First-principles data

[DFT (r2SCAN)] Na3SiO3(OH)·H2O (space group P21/c, No. 14): elastic stiffness C11 = 91.7 GPa, elastic stiffness C12 = 42.4 GPa, elastic stiffness C13 = 36.2 GPa, elastic stiffness C22 = 108 GPa, elastic stiffness C23 = 33.6 GPa, elastic stiffness C33 = 67.2 GPa